* intermetallic PrPd2In (space group #225): r2SCAN+rVV10 volume 20.5 Å³ per atom
* Y4GaS3 (space group I4/mmm): DFT (r2SCAN) volume 22.4 Å³ per atom